layered hexagonal (held flat) AlN with Zn on 16.7% of the cation sites and Zr on 16.7% of the cation sites, clamped to the wurtzite phase's (0001) plane at 0% biaxial strain, one quasi-random Al32Zn8Zr8N48 cell / r2SCAN+rVV10 / average QTAIM atomic charge of Al 2.52 e / average QTAIM atomic charge of Zn 1.11 e / average QTAIM atomic charge of Zr 2.29 e / average QTAIM atomic charge of N -2.24 e